First-principles data

Q: What does RPBE on r2SCAN geometries give for dissolved Fe in Pd2Si (P-62m) (rich limits set by the pure elements or spontaneous vacancies, ignoring other compounds) (remark: the same calculation in r2SCAN missed its lab check; this route is in doubt)?
A: The equilibrium activation energy Q for diffusion via Pd vacancies in the Pd-rich limit, measured from its lowest-energy site is 3.51 eV and the equilibrium Ea for Pd-vacancy-assisted diffusion from the ground-state site, Si-rich is 1.26 eV.